HfCoGe2 (space group P4/nmm), Ti substituting for Hf, 1 in 8 by HSE06 hybrid DFT → DOS within ~0.4 eV of E<sub>F</sub> 0.317 states/eV per atom
TaNb<sub>4</sub>Si<sub>3</sub> (space group C2/c), neutral antisite Nb on the Ta sublattice, cell size N<sub>atoms</sub> = 32 by SOGGA → DOS within ~0.4 eV of E<sub>F</sub> 0.562 states/eV per atom
Y<sub>3</sub>Cu<sub>8</sub>Ga (space group Cm), Ag incorporated on the Cu sublattice (site 2 of 4), 1 of 24 replaced by DFT (PBEsol) → DOS within ~0.4 eV of E<sub>F</sub> 0.547 states/eV per atom
Cu<sub>3</sub>Zn (space group C2/m), neutral Cu vacancy (site 1 of 3), cell size N<sub>atoms</sub> = 32 by HSEsol → DOS within ~0.4 eV of E<sub>F</sub> 0.204 states/eV per atom
Co2AuS4 (space group I41/amd), Mn substituting for Au, 1 in 4 by DFT (PBEsol) (remark: doubtful: it relaxed to a cell whose proportions differ from the given one's by over 8%) → DOS within ~0.4 eV of E<sub>F</sub> 0.416 states/eV per atom, spin polarization around the Fermi energy 10.62 %, total magnetization of the cell 3.37 μB, maximum local spin moment 3.155 μB
TiCu6Al6 (space group C2/m), Ge substituting for Al (site 2 of 3), 1 in 12 by HSE06 hybrid DFT → DOS within ~0.4 eV of E<sub>F</sub> 0.230 states/eV per atom
Ir<sub>6</sub>Zn<sub>3</sub>Al<sub>2</sub>Ga (space group Cmmm) by DFT-LDA → DOS within ~0.4 eV of E<sub>F</sub> 0.300 states/eV per atom
Ti<sub>2</sub>NbB<sub>4</sub> (space group Immm), Zr incorporated on the Nb sublattice, 1 of 5 replaced by DFT (PBEsol) → DOS within ~0.4 eV of E<sub>F</sub> 0.331 states/eV per atom
Au<sub>5</sub>AgGa<sub>2</sub> (space group I4/mcm), neutral Au vacancy (6-fold site), cell size N<sub>atoms</sub> = 32 by MS-PBEl → DOS within ~0.4 eV of E<sub>F</sub> 0.271 states/eV per atom
V<sub>3</sub>Mo<sub>2</sub>Ru (space group P4/mmm), Ni incorporated on the Ru sublattice, 1 of 4 replaced by r2SCAN meta-GGA → DOS within ~0.4 eV of E<sub>F</sub> 0.769 states/eV per atom
Ti<sub>6</sub>AlGaC (space group F-43m) by DFT (PBEsol) → DOS within ~0.4 eV of E<sub>F</sub> 1.070 states/eV per atom, spin polarization around the Fermi energy -3.63 %, maximum local spin moment 0.154 μB, energy of mixing ΔE<sub>mix</sub> (reference states: Ti<sub>6</sub>Ga<sub>2</sub>C and Ti<sub>6</sub>Al<sub>2</sub>C, both in space group Fm-3m) 1.313 meV atom⁻¹
Zr3TaTe8 (space group R-3m), neutral Zr vacancy, 24-atom cell by HSE06+D3(BJ) → DOS within ~0.4 eV of E<sub>F</sub> 0.357 states/eV per atom
ZnNiGaO4 (space group Imma), Cd substituting for Zn, 1 in 4 by r²SCAN+rVV10 → DOS within ~0.4 eV of E<sub>F</sub> 0.175 states/eV per atom, spin polarization around the Fermi energy 99.86 %, total magnetization of the cell 4 μB, maximum local spin moment 0.922 μB
ordered Sr<sub>0.5</sub>Ca<sub>0.5</sub>Bi<sub>3</sub> (space group P4/mmm) by TASK (remark: doubtful) → DOS within ~0.4 eV of E<sub>F</sub> 0.494 states/eV per atom
delta1-molybdenum mononitride, Sb incorporated on the Mo sublattice, 12.5% Sb-doped by mTASK → DOS within ~0.4 eV of E<sub>F</sub> 0.438 states/eV per atom
FeCoAu<sub>4</sub> (space group Pm) by HSE06 hybrid DFT → DOS within ~0.4 eV of E<sub>F</sub> 0.306 states/eV per atom, spin polarization around the Fermi energy -27.59 %, maximum local spin moment 3.469 μB
Ba<sub>2</sub>SrZn<sub>2</sub>Ga<sub>2</sub> (space group R-3m) by DFT (PBEsol) → DOS within ~0.4 eV of E<sub>F</sub> 0.858 states/eV per atom
InNiGe (space group F-43m), neutral antisite Ni on the Ge sublattice, cell size N<sub>atoms</sub> = 24 by DFT (PBEsol) → DOS within ~0.4 eV of E<sub>F</sub> 0.501 states/eV per atom
NbPdSi (space group Pnma), Pb substituting for Nb, 12.5% Pb by HSE06 hybrid DFT → DOS within ~0.4 eV of E<sub>F</sub> 0.445 states/eV per atom
Ca<sub>5</sub>Cu<sub>2</sub>Cd (space group I4/mcm), neutral Cu vacancy, cell size N<sub>atoms</sub> = 32 by HSE06 hybrid DFT → DOS within ~0.4 eV of E<sub>F</sub> 0.598 states/eV per atom
Zn<sub>2</sub>Ga (space group I4/mmm), In incorporated on the Ga sublattice, 1 of 9 replaced by WC → DOS within ~0.4 eV of E<sub>F</sub> 0.251 states/eV per atom
Au2SeSO8 (space group P-4) by DFT-LDA (remark: doubtful: the average over energy may be far from the value at the Fermi level itself, and can even change the other way) → DOS within ~0.4 eV of E<sub>F</sub> 0.436 states/eV per atom
Y<sub>4</sub>Rh<sub>3</sub>Pd (space group P4/mmm) by TM → DOS within ~0.4 eV of E<sub>F</sub> 0.536 states/eV per atom
YRh<sub>4</sub>Si<sub>2</sub> (space group P4<sub>2</sub>/mnm), neutral Y vacancy, cell size N<sub>atoms</sub> = 28 by MVS → DOS within ~0.4 eV of E<sub>F</sub> 0.725 states/eV per atom
Ta2GaC MAX phase (space group P63/mmc), Ag substituting for Ta, 1 in 16 by r²SCAN+rVV10 → DOS within ~0.4 eV of E<sub>F</sub> 0.328 states/eV per atom
Ta<sub>4</sub>SnC<sub>2</sub>As (space group P-6m2), Hf incorporated on the Ta sublattice (site 1 of 2), 1 of 16 replaced by r2SCAN meta-GGA → DOS within ~0.4 eV of E<sub>F</sub> 0.376 states/eV per atom
trinickel boride (space group P1) by DFT-LDA → DOS within ~0.4 eV of E<sub>F</sub> 0.852 states/eV per atom
NbMoN<sub>2</sub> (space group P-6m2), neutral N vacancy, cell size N<sub>atoms</sub> = 36 by r2SCAN meta-GGA → DOS within ~0.4 eV of E<sub>F</sub> 0.358 states/eV per atom
TiAgAl<sub>2</sub> (space group P4mm), neutral Ag vacancy, cell size N<sub>atoms</sub> = 32 by r²SCAN+D3(BJ)-ATM → DOS within ~0.4 eV of E<sub>F</sub> 0.515 states/eV per atom
YCu<sub>4</sub>Al<sub>2</sub> (space group I4/mmm), Au incorporated on the Cu sublattice, 1 of 16 replaced by DFT (PBEsol) → DOS within ~0.4 eV of E<sub>F</sub> 0.361 states/eV per atom
Mo<sub>3</sub>Ir (space group Pm-3n), Mg incorporated on the Ir sublattice, 1 of 8 replaced by DFT (PBEsol) → DOS within ~0.4 eV of E<sub>F</sub> 0.998 states/eV per atom
ordered La<sub>7</sub>In<sub>0.5</sub>Al<sub>0.5</sub> (space group P4/mmm), neutral O interstitial, cell size N<sub>atoms</sub> = 32 by DFT (PBEsol) → DOS within ~0.4 eV of E<sub>F</sub> 1.300 states/eV per atom